Calculated properties

Formula; Space group; Case; Method; Lattice strain Δd/d_0 of the (0001) planes [%]
hexagonal-diamond Ge; -; -2.4% biaxial strain parallel to (0001); PBEsol; 0.854
Ga2PAs; P3m1, no. 156; +2.4% biaxial strain parallel to (0001); PBEsol; -0.849
lonsdaleite (C); P6_3/mmc, no. 194; -1% biaxial strain parallel to (0001); PBEsol; 0.033
In4Te2SeS; P3m1, no. 156; -0.75% biaxial strain parallel to (0001); PBE+D3(BJ); 0.548